C13H12N2O2 in P-1, +0.8% biaxial strain parallel to (001) by HSE06+D3 => CBM effective mass 8.01 m_0
V11Cu in Immm by HSE06 (remark: doubtful: it includes the strain energy of another functional's geometry) => ΔHf 0.01 eV atom⁻¹
BeCd2Te2Se in Cm by PET-MAD-S 1.6 (machine-learned potential) => ΔHf -0.52 eV atom⁻¹
Rb2UO4 (rubidium monouranate) in Cmmm by PBEsol => cell volume per atom 23.3 Å^3/atom